Calculated properties

a-Si$_{0.9}$Zr$_{0.1}$O$_{2}$/GaN interface by r2SCAN with hybrid band edges (remark: a learned potential made the glass; this method failed a lab check: barrier for electrons) -> electron tunneling barrier 4.17 eV